Task: estimate the r2SCAN+rVV10 result for single Bi atom on freestanding graphene with a divacancy reconstructed into three pentagons and three heptagons (at the site where it adsorbs) (remark: the spin state depends on the k-mesh).
Answer: site-projected moment of Bi (Hirshfeld scheme) 1.74 Bohr magnetons and total magnetisation 1.99 Bohr magnetons

Q: What does RPBE//rev-vdW-DF2 give for the reaction cyclo[CH(SiH2)CHCHCHCH]* → (Cp)* + SiH2* on Ni/Si-terminated NiSi(010) (axes b < a < c) (remark: not checked against measurements)?
A: The reaction energy at infinite separation of the adsorbed species is -0.44 eV.